Simulation summary

Task: estimate the HSE12s result for selenium incorporated on the sulfur sublattice (next to 2 Te and 1 Zr) in a sheet of S4TeZr (substituted fraction x = 1/48) (remark: doubtful: the cells may differ in a second way, such as a distortion that only some of them made, so their differences needn't come from the stated change).
Answer: CBM depth below vacuum 4.66 eV

Q: What does mBEEF give for tin incorporated on the bismuth sublattice in Ag4BiSb in F-43m, No. 216 (substituted fraction x = 1/4) (remark: doubtful)?
A: The N(E) within ~0.4 eV of EF is 0.372 states/eV per atom.